DFT results

| Compound | System | Theory | Remark | Result |
|---|---|---|---|---|
| Al2O3 (amorphous, 7.2 surface F per nm²) | reaction F* + HfCl4 → Cl* + HfFCl3, 1.11 nm² supercell | ωB97M-V//r2SCAN+rVV10 | not checked against measurements; one patch of a glass that a learned potential made; other bonds change too; the slab has a lower form | reaction energy with the products still adsorbed, referenced to the separated reactants -1.70 eV; reaction energy from the separated reactants to the separated products -0.03 eV; energy of desorption of the volatile product 1.67 eV |
| reaction cyclo[C(CH2CH3)(Si)CHCHCHCH]* → (EtCp)* + Si* on Ni/Si-terminated NiSi(111) | - | rev-vdW-DF2 | not checked against measurements | ΔE_rxn (species adsorbed separately) -0.78 eV |